As on the Si site at the (111) twin boundary in MnP-type NiSi, substitutional at the most compressed Si site, one solute per 1.14 nm² by r²SCAN (remark: not checked against measurements) => E_seg relative to a substitutional site in bulk NiSi (negative if bound) -0.02 eV